Calculated properties

Q: What does rev-vdW-DF2 give for one Ru-for-Si substitution 5.3 Å deep in ZrSi2(021) with Si termination (axes c < a < b, Ru relaxes off the site)?
A: The height of Ru above the clean surface's top atoms is -3.40 Å, the displacement of Ru from the lattice site is 1.89 Å, the distance from Ru to the nearest Si is 2.27 Å, the Bader charge of Ru is -1.55 e and the largest displacement of a host atom is 0.31 Å.